{"compound": "SiH3(NMe2) adsorbed on β-Si3N4(10-10) with 4.5 NH2 and 4.5 NH per nm²", "system": "coverage 0.76 per nm², intact", "method": "r2SCAN+rVV10", "shortest nonbonded Si···N distance between adsorbate Si and surface N [Å]": 3.20, "largest change in Si–N bond distance upon adsorption [Å]": 0.024, "largest change in Si–H bond distance upon adsorption [Å]": -0.017}